First-principles data

Br6 Ge1 K2 Pb1 (R3, rhombohedral) (under 6 GPa) was studied in DFT-r2SCAN (remark: without LO-TO splitting), where its highest Γ-point phonon frequency equals 206 cm-1.

Within DFT-PBEsol, Ag1 Be1 Na1 Se4 Si1 (I4̄, tetragonal) (-0.8% [110] uniaxial strain) is found to have a V/N of 22.4 Å3/atom.

Bi3AsS2Se4 (Cm) was studied in r2SCAN+D3(BJ), where its hole conductivity effective mass (directional harmonic mean) equals 0.930 m_0.

Hf1 S6 Se4 Sn4 (P3m1, trigonal) was studied in PET-OMat-S+D3(BJ) (machine-learned potential), where its isotropic shear modulus μ (Hill approximation) equals 22.66 GPa, its Young's modulus E in the Hill approximation equals 56.74 GPa, its elastic tensor component C11 equals 123.7 GPa, its elastic tensor component C12 equals 34.70 GPa, its elastic tensor component C13 equals 16.02 GPa and its elastic tensor component C33 equals 34.21 GPa.